Simulation summary

DFT-HSE06 gives trigonal K2Li4UO6 in P-3m1, #164 a calculated energy gap of 4.01 eV.
DFT-HSE06 predicts that triclinic C14H9ClF2O2S in P-1, #2 has a calculated energy gap of 4.34 eV.
DFT-HSE06 predicts that orthorhombic CuMg3O4 in Cmmm, #65 has a calculated energy gap of 2.84 eV.
DFT-HSE06 gives orthorhombic Y2Ti2O7 in Cmc2_1, #36 a calculated energy gap of 4.97 eV.
DFT-HSE06 gives rhombohedral K2CaMnCl6 in R-3, #148 a calculated energy gap of 5.80 eV.
DFT-r2SCAN predicts that Rb4AcNp3O12 in Im-3m has a calculated energy gap of 0.64 eV.
DFT-HSE06 predicts that tetragonal ordered RbYbSb0.5P0.5 in P4mm, #99 has a calculated energy gap of 1.58 eV.
DFT-HSE06 predicts that tetragonal PaBr4 in I4_1/amd, #141 has a calculated energy gap of 3.02 eV.